First-principles data

## La₃Co (space group Pnma, #62), (001) slab, 9.7 Å thick film
PBEsol results
density of states within about 0.2 eV of the Fermi level: 1.397 states/eV per atom

## MoPd₅ (space group Cmmm, #65), (010) slab, 5.8 Å thick film
r2SCAN+SOC results
density of states within about 0.2 eV of the Fermi level: 0.991 states/eV per atom

## LaNi₂SbN (space group Cmcm, #63), (100) slab, 7.5 Å thick film
HSE06 results
density of states within about 0.2 eV of the Fermi level: 0.428 states/eV per atom

## ZrAu (space group P4/nmm, #129), (101) slab, 12.2 Å thick film
r2SCAN results
density of states within about 0.2 eV of the Fermi level: 0.695 states/eV per atom